crystal  space group  case  method  remark  result
amorphous 3:1:2 indium-gallium-zinc oxide  -  In atom (bonded to 6 O; to 5 O without the defect; 2.82 Å from the defect) at interstitial H (charge -1; as a hydroxyl; nearest metals Zn at 2.4 Å, Zn at 2.4 Å, Zn at 2.5 Å, In at 2.8 Å and In at 2.9 Å)  HSE06 on r2SCAN geometries  such values missed their lab check, which had only other elements; a learned potential made the glass; metals trap two of the electrons, and in HSE06 such forms are almost never as stable as charge +1  quadrupole coupling C_Q of ¹¹⁵In 227 MHz
reaction Ni(CH2CCH2)* → Ni* + CH2CCH2* on Si-terminated NiSi2(111)  -  -  harmonic transition-state theory on r2SCAN+rVV10//rev-vdW-DF2  the same calculation in rev-vdW-DF2 missed its lab check on barriers; the saddle has no imaginary mode on a rigid slab  log10 of the forward rate constant in s⁻¹ (200 °C) 9.5; log10 of the forward rate constant in s⁻¹ (300 °C) 10.1; log10 of the forward rate constant in s⁻¹ (400 °C) 10.5; log10 of the backward rate constant in s⁻¹ (300 °C, per site at unit coverages) 6.8
isolated system of one neutral carbon atom and one neutral aluminum atom  -  lowest electronic state obtained, classical binary collision, repulsive part of the potential only, aluminum on carbon at rest, incident energy in the lab frame  scalar-relativistic r2SCAN  not checked against measurements  nuclear stopping cross section (at 325 eV) 243 eV Å²; nuclear stopping cross section (at 974 eV) 359 eV Å²; nuclear stopping cross section (at 3246 eV) 495 eV Å²; nuclear stopping cross section (at 9739 eV) 523 eV Å²
clean Si(111)-2×2 with adatoms  -  band of the antisymmetric B-H stretch of BH3 bonded to Si (2 modes per cell) at the reacting site after the step B2H6(g) → BH3* + BH3(g) (at an adatom and the nearest rest atom (bare Si and bare Si)), 1.5 nm² cell  r2SCAN+rVV10  not checked against measurements; this method's intensities are noisy on Si and Ge, and weak ones by twofold or more; the product may have lower forms  infrared intensity (per cell, field normal to the surface) 0.4 km/mol
the reaction MoF5(g) + 13/2 SiH2Cl2(g) → MoSi2(s) + 13/4 SiCl4(g) + 5/4 SiF4(g) + 13/2 H2(g)  -  -  rev-vdW-DF2  this method missed its lab check, putting depositions too far uphill  electronic reaction energy -7.55 eV; reaction free energy with each gas at 1 bar (200 °C) -8.58 eV; reaction free energy with each gas at 1 bar (300 °C) -8.74 eV; reaction free energy with each gas at 1 bar (400 °C) -8.92 eV
N_O defect in a-In-Ga-Zn-O with a cation ratio of In:Ga:Zn = 1:4:1  -  charge 0, with N bonded to Ga at 1.95 Å, Ga at 1.97 Å, Ga at 2.16 Å, Zn at 2.33 Å  r2SCAN meta-GGA  a learned potential made the glass  Bader charge of that N -1.25 e
Mo (110), bare  -  reaction Mo(NMe2)4 → Mo(NMe2)3* + NMe2* (Mo(NMe2)4 = tetrakis(dimethylamido)molybdenum) at a full inhibitor layer of acetic acid (bound by AcOH → C2H3O* + O* + ½ H2; 3.9 per nm²), supercell area 1.54 nm², p_gas = 10 Pa  transition-state theory on r2SCAN+rVV10  not checked against measurements; from a constrained structure, not a true saddle; the adsorbed precursor is ionized, so this holds only at about one per cell; the inhibitors move aside, over an unknown barrier; the product can fall back, so it assumes a further step that takes 1 s; the top may be a constrained point on the way into the layer; with estimated vibrations  log10 of the net rate per site in s⁻¹, ignoring competing reactions (150 °C) -11.7; log10 of the net rate per site in s⁻¹, ignoring competing reactions (250 °C) -12.7; log10 of the net rate per site in s⁻¹, ignoring competing reactions (350 °C) -13.4
AlP  F-43m  (111) ISF  PBEsol on r2SCAN geometries  -  step in an electron's potential energy across the fault (going towards the cation face) 0.065 eV
gaseous Cr(mmp)3  -  mmp: 1-methoxy-2-methyl-2-propoxo  ωB97M(2)//PBE0-D3(BJ)  -  energy of the broken-symmetry doublet relative to the quartet 77.4 kJ/mol
bare (001) surface of C54-TiSi2  -  surface Si atom (bonded to 3 Si and 2 Ti, and to O of the adsorbate; 0.6 Å above the adsorbate-free surface's top heavy atom) beside intact adsorbed RuO4, coverage = 0.64/nm2  r2SCAN ΔSCF on r2SCAN+rVV10 geometries  its lab check passed, but had no case like this; the thin slab distorts; the surface is metastable, as it has a lower form; partly dissociated, with a bond stretched by over 18%; at best metastable, as a reacted form is lower; a bond of the surface opens  core-level Si 2p3/2 binding energy (from the Fermi level, calibrated to one measured line) 99.89 eV; core-level Si 2p3/2 binding-energy shift (relative to the substrate's own line) 0.92 eV; initial-state part of the Si 2p3/2 shift (relative to the substrate's own line) 0.79 eV; final-state (screening) part of the Si 2p3/2 shift (relative to the substrate's own line) 0.13 eV
hexagonal GaN  -  fluorine–vacancy complex (F(N)–V(Ga)), spin-polarized, total moment 2 μB at charge state +1 and 1 μB at charge state 0  DD-r2SCAN  the spin is unsure; from an extrapolated curve; such barriers missed their lab check, and real ones can be far lower  classical capture barrier from the configuration-coordinate curves (electron capture at charge +1) 1.14 eV
amorphous HfO2 with 6.7 OH per nm²  -  reaction O-H* + Hf(MeCp)2Me2 → O-Hf(MeCp)Me2* + MeCpH (Hf(MeCp)2Me2 = dimethylbis(methylcyclopentadienyl)hafnium) at a full inhibitor layer of butanethiol (bound by BuSH + OH* → C4H9S* + H2O; 3.3 per nm²), less one molecule per cell,, 1.19 nm² cell  optB88-vdW//r2SCAN+rVV10  not checked against measurements; an unconfirmed saddle; one patch of a glass that a learned potential made  transition-state energy (relative to the separated reactants) 0.13 eV; activation barrier (from the adsorbed state) 1.29 eV; shift of the transition-state energy by the inhibitor (inhibited less uninhibited surface, each at its best site) 0.34 eV
the reaction 2 Ni(acac)2(g) + 7 Al(CH3)3(g) + 4 H2(g) → Ni2Al3(s) + 4 AlH2(acac)(g) + 21 CH3(g)  -  acac: acetylacetonate  r2SCAN+rVV10//rev-vdW-DF2  this method missed its lab check, putting depositions too far uphill  electronic reaction energy 25.72 eV; reaction free energy with each gas at 1 bar (200 °C) 15.91 eV; reaction free energy with each gas at 1 bar (300 °C) 14.24 eV; reaction free energy with each gas at 1 bar (400 °C) 12.60 eV
polar orthorhombic (Pca21) HfO2 with Nd on 6.25% of the cation sites and compensating vacancies on 1.56% of the O sites  -  (111) film at 0% biaxial strain, one quasi-random Hf30Nd2O63 cell, single domain, axis 1 the long one and 3 along the polarization as counted from fluorite  r2SCAN meta-GGA  not checked against measurements  elastic constant C11 352 GPa; elastic constant C22 384 GPa; elastic constant C33 383 GPa; elastic constant C23 126 GPa; elastic constant C13 105 GPa; elastic constant C12 136 GPa
unsupported 8-cation-layer ZrO2 (110) slab cleaved from the tetragonal P42/nmc phase  -  2 adsorbed H2O per face per 26 Å² surface unit cell, indices based on a 3.6 × 3.6 × 5.2 Å unit cell  HSE06 on r2SCAN+rVV10 geometries  not checked against measurements; sensitive to the arrangement of H; the k-mesh can miss a band edge  ionisation energy (mean of both faces) 6.73 eV; electron affinity (mean of both faces) 0.99 eV; calculated band gap (counting any surface states) 5.74 eV
oxygen vacancy with incorporated nitrogen near the interface between amorphous Al2O3 and the amorphous InGaZnO4 beneath it  -  depth in a-Al2O3 = 2.0 Å, relative to interface 1  r2SCAN meta-GGA  one site in one model; a lower structure may be missing; includes a wider rearrangement of the stack; not checked against measurements  binding energy (positive if bound) relative to a free N atom (charge +2 before and after) 2.80 eV; binding energy (positive if bound) relative to a free N atom (Fermi level at the VBM of amorphous InGaZnO4) 3.41 eV; binding energy (positive if bound) relative to a free N atom (Fermi level at mid-gap of amorphous InGaZnO4) 2.80 eV; binding energy (positive if bound) relative to a free N atom (Fermi level at the CBM of amorphous InGaZnO4) 4.74 eV
amorphous In-Ga-Zn oxide (In:Ga:Zn = 1:1:4)  -  Ga atom (neighbours O at 1.83, 1.89, 2.01 and 2.16 Å; H at 1.58 Å; nearest metal In at 2.90 Å; 1.58 Å from the defect) at an O vacancy holding one H (charge +1; as H on metal; the missing O was bonded to 1 Ga and 3 Zn; nearest metals Ga at 1.7 Å, Zn at 1.9 Å, Zn at 2.5 Å, Zn at 2.6 Å and Zn at 3.2 Å)  r2SCAN ΔSCF  not checked against measurements; a learned potential made the glass; includes a lasting rearrangement of the glass; without the cell's charged background, about 0.2 eV higher per unit of positive charge  core-level Ga 2p binding-energy shift (relative to its element's mean in the defect-free film) 0.21 eV
gas-phase reaction Zn(SiCl3)Cl → ZnCl + SiCl3  -  -  a collision-limit estimate on CCSD(T)//PBE0-D3(BJ)  not checked against measurements  log10 of an upper bound on the high-pressure rate constant in s⁻¹ (200 °C) -15.3; log10 of an upper bound on the high-pressure rate constant in s⁻¹ (300 °C) -9.4; log10 of an upper bound on the high-pressure rate constant in s⁻¹ (400 °C) -5.2
initially clean amorphous InGaZnO4 after adsorption of 6.0 HF/nm²  -  removal of one surface atom as GaF3(g), 1.16 nm² slab cell  rev-vdW-DF2//r2SCAN+rVV10  not checked against measurements; a rebuilt layer, which a real surface needn't reach; an upper bound; one patch of a glass that a learned potential made  removal energy (at the easiest site found, with any ligands taken from the surface) 3.84 eV
isolated system of one neutral hydrogen atom and one neutral palladium atom  -  different orbitals for different spins, lowest state found  scalar-relativistic r2SCAN  -  expectation value of S² (0.25 Å apart) 0.75; expectation value of S² (0.3 Å apart) 0.75; expectation value of S² (0.35 Å apart) 0.75; expectation value of S² (0.4 Å apart) 0.75; expectation value of S² (0.45 Å apart) 0.75; expectation value of S² (0.5 Å apart) 0.75
the gas-phase reaction W2O2F8 → 2 WOF4  -  -  r2SCAN+rVV10//PBE0-D3(BJ)  not checked against measurements  dissociation enthalpy at 298 K 63.7 kJ/mol
solid Zr(C11H19O4)2(NEt2)2 (C11H19O4 has SMILES CC(C)(C)OC(=O)C=C([O-])OC(C)(C)C)  -  molecular lattice, sp. gr. P-1, primitive-cell Z = 4, hypothetical packing borrowed from the Hf congener, ordered version of a disordered structure  rev-vdW-DF2  this method missed its lab check on differences between like compounds; this functional's sublimation energies depend on the pseudopotentials  static sublimation energy (no vibrations) 170.7 kJ/mol; sublimation enthalpy at 298 K (estimated as the static energy minus 2RT) 165.8 kJ/mol; energy to separate the crystal into unrelaxed molecules 173.3 kJ/mol; energy change of a free molecule on relaxing from its shape in the crystal -2.6 kJ/mol
gas-phase reaction SnCl4(AsH3) → SnCl4 + AsH3  -  -  CCSD(T)//PBE0-D3(BJ)  not checked against measurements; a ligand is only loosely held  bond dissociation enthalpy at 298 K 5.7 kJ/mol
HfZrO4  Cmmm  Si on Zr's site  DD-RSH-CAM  -  transition level above valence band (+4/+1) 1.58 eV; transition level below conduction band (+4/+1) 4.87 eV; transition level above valence band (+1/0) 1.80 eV; transition level below conduction band (+1/0) 4.65 eV